First-principles data

| Formula | Case | Functional | Remark | ²⁷Al isotropic hyperfine coupling constant [MHz] | Axial part b of the aluminum-27 hyperfine interaction (A∥ = A<sub>iso</sub> + 2b) [MHz] |
|---|---|---|---|---|---|
| AlN | complex formed by substitutional germanium on the aluminum site and substitutional scandium on the aluminum site, charge 0, spin 1/2, about C1 symmetry, nucleus: Al with 4 N at 1.87 to 1.90 Å, 3.17 Å from the atom with the most spin | PBEsol on HSE06 geometries | this charge is never the stable one; the isotropic part lacks core polarization | 22.0 | 1.35 |
| alpha-Al<sub>2</sub>O<sub>3</sub> | complex formed by substitutional calcium on the aluminum site and substitutional zirconium on the aluminum site, charge -1, spin 1/2, about C3 symmetry, nucleus: Al with 6 O at 1.84 to 2.01 Å, 3.53 Å from the atom with the most spin, mean of 3 alike | DFT-HSE06 | the isotropic part lacks core polarization | 3.95 | 0.60 |